KNa2YI6 (space group R3, rhombohedral), neutral V_Na center (site 2 of 2), 30 atoms per supercell
functional: r²SCAN
net spin moment of the cell: 1 μB
largest spin moment on one atom: 0.088 μB